{"compound": "[WF5(H2O)]⁻ in aqueous solution", "system": "triplet state, octahedral geometry", "method": "B3LYP-D4/C-PCM with no outer waters", "highest harmonic wavenumber [cm-1]": 3787}
{"compound": "[Hg(NH2OH)(OH)(H2O)2]+ in water", "system": "distorted seesaw, singlet, ligand bound by 1 amine N, protonated at O on N; ligand, in any protonation state: hydroxylamine", "method": "B3LYP-D4/C-PCM with no outer waters", "highest harmonic wavenumber [cm-1]": 3842}
{"compound": "aqueous [Hf(C6H4O2)2(OH)(H2O)2]⁻", "system": "pentagonal bipyramidal, singlet, ligand bound by 4 phenolic O; ligand, in any protonation state: catecholate", "method": "B3LYP-D4/C-PCM with no outer waters", "highest harmonic wavenumber [cm-1]": 3829}
{"compound": "aqueous [Co(C7H3NO4)(H2O)3]", "system": "distorted octahedral, quartet, ligand bound by 2 carboxyl O and 1 ring N; ligand, in any protonation state: dipicolinate", "method": "B3LYP-D4/C-PCM with no outer waters", "highest harmonic wavenumber [cm-1]": 3833}
{"compound": "[TeO2F(OH)]²⁻(aq)", "system": "disphenoidal, singlet", "method": "B3LYP-D4/C-PCM with no outer waters", "highest harmonic wavenumber [cm-1]": 3753}
{"compound": "[Cu(H2PO4)3(H2O)2]⁻ in aqueous solution", "system": "square pyramidal, doublet, ligand bound by 3 phosphoryl O, protonated at phosphoryl O ×6; ligand, in any protonation state: phosphate", "method": "B3LYP-D4/C-PCM with no outer waters", "highest harmonic wavenumber [cm-1]": 3816}
{"compound": "[WOCl(OH)4]²⁻(aq)", "system": "S = 1/2 state in an octahedral environment", "method": "B3LYP-D4/C-PCM with no outer waters", "highest harmonic wavenumber [cm-1]": 3822}
{"compound": "[Y(C10H12N2O8)(H2O)2]⁻ in aqueous solution", "system": "dodecahedral, singlet, ligand bound by 2 amine N and 4 carboxyl O; ligand, in any protonation state: ethylenediaminetetraacetate", "method": "B3LYP-D4/C-PCM with no outer waters", "highest harmonic wavenumber [cm-1]": 3833}